At the HSE level, tetragonal CaPd4P2 (No. 136) (remark: doubtful: it relaxed to a cell whose proportions differ from the given one's by over 8%) shows a density of states within about 0.4 eV of the Fermi energy of 0.390 states/eV per atom. At the PBEsol+DMFT level, Ru substituting for Pt in L12 MnPt3 (Pm-3m) (1 in 24) shows a long-time d-shell moment in the paramagnet (maximum over sites) of 3.941 Bohr magnetons and a largest instantaneous d-shell magnetic moment of 4.049 Bohr magnetons. At the vdW-DF-C09 level, a neutral Cu-on-As antisite (next to 3 Ca and 6 Cu) in CaCuAs (P31m) (27-atom cell) shows a calculated energy gap between occupied and unoccupied states of 0.000 eV. At the r²SCAN level, a neutral vacant palladium site (Va_{Pd}) (site 4 of 4) in orthorhombic TiMoPd6 (No. 25) (32 atoms per supercell) shows a density of states within about 0.4 eV of the Fermi energy of 0.667 states/eV per atom.